Computed values

PET-OMat-S (machine-learned potential) gives a neutral La-on-In antisite in La6In2O (space group Fm-3m) (36-atom cell, from the pure elements) a formation energy E<sub>f</sub> of 1.41 eV.